{"formula": "N dangling bond backed by two Al and one Ga, with the N replaced by Se, near the Si3N4/polar Al0.25Ga0.75N interfaces", "case": "Si3N4/Al0.25Ga0.75N interface 2, nitrogen-polar (000-1) orientation of the Al0.25Ga0.75N, 1.0 Å into the Al0.25Ga0.75N", "xc": "DFT-r2SCAN", "remark": "one site in one model; the carrier is trapped on other atoms nearby; its depth differs with its charge; the same calculation in HSE06 missed its lab check", "transition level above valence band of Al0.25Ga0.75N (+2/+1) [eV]": 0.28}